DFT results

| Compound | Space group | Case | Method | Remark | Result |
|---|---|---|---|---|---|
| W2GaC (tungsten gallium carbide) | No. 160 | under biaxial strain of +2.4% in the (0001) plane, other dimensions fixed | DFT-HSE06 | without LO-TO splitting | maximum zone-center phonon frequency (no LO-TO splitting) 632 cm-1 |
| SrAg2S2 (strontium silver sulfide) | No. 164 | - | HSE12 | - | theoretical band gap E_g 2.2 eV |
| Ti4N3 (titanium nitride) | No. 65 | uniaxial [010] strain of -0.75% | DFT-PBEsol | - | minimum optical phonon frequency ω_min at the Γ point (imaginary modes negative) 230.1 cm-1 |
| TaPt intermetallic | No. 123 | - | DFT-PBEsol | - | bulk modulus 272 GPa |